First-principles data

With r²SCAN, we obtain for KYC8O8 [P4/mcc] a nearest neighbours (C–O) of 1.25 Å, a nearest neighbours (Y–O) of 2.37 Å and a nearest neighbours (K–O) of 2.86 Å.